Computed values

With r²SCAN, we obtain for K2Na2VMo3O12 [Cc] a bulk modulus of 49 GPa.

With r²SCAN, we obtain for SrV4N4 [I4/m] a bulk modulus of 211 GPa.